Formula  Case  Functional  Remark  Result
the gas-phase dissociation Si(OMe)3(OiPr) → Si(OMe)3 + OiPr  -  ωB97M-V//ωB97X-D3(BJ)  not checked against measurements  bond dissociation energy at 0 K 5.46 eV
clean TiN(100) surface  HfCl4 adsorbed on a full inhibitor layer of ethanol (bound by EtOH → C2H5O* + ½ H2; 6.7 per nm²), A = 1.78 nm² per cell  transition-state theory on optB88-vdW//r²SCAN+rVV10  not checked against measurements; with estimated vibrations  log10 of the rate constant of molecular desorption in s⁻¹ (150 °C) 12.1; log10 of the rate constant of molecular desorption in s⁻¹ (250 °C) 13.0
the reaction CH3NH* → CH2NH* + H* on Si-terminated PtSi(011) (axes b < a < c)  -  harmonic transition-state theory on rev-vdW-DF2  this method missed its lab check on barriers  log10 of the forward rate constant in s⁻¹ (200 °C) 3.9; log10 of the forward rate constant in s⁻¹ (300 °C) 5.3; log10 of the forward rate constant in s⁻¹ (400 °C) 6.2; log10 of the backward rate constant in s⁻¹ (300 °C, per site at unit coverages) 6.1
a free-standing (001) film of 6 cation layers cut from β (C2/m) Ga2O3  indexed on a 12.2 × 3.0 × 5.8 Å cell, bare  r²SCAN on r²SCAN+rVV10 geometries  not checked against measurements  surface energy (mean of both faces) 1.61 J/m²; energy relative to the bulk β (C2/m) phase 312.6 meV per cation; magnitude of the difference between its faces' vacuum levels 0.00 eV